When VW (space group Fd-3m) is calculated with r²SCAN, the electron-phonon coupling strength λ is 0.471 and the electronic mean free path at T = 300 K is 7.707 nm.
We ran r2SCAN+SOC on BAs (space group P63/mmc) (remark: doubtful: it includes the strain energy of another functional's geometry) and found that its energy relative to zinc blende is 1151 meV per atom.
We ran r²SCAN on BeCuGaSe3 (space group Cm) and found that its effective mass of electrons is 0.16 mₑ.
We ran r2SCAN+SOC on Ni3AgN (space group Pm-3m) ((001) plane strained biaxially by +3%) and found that its magnetic moment per atom is 0.2 μB per atom.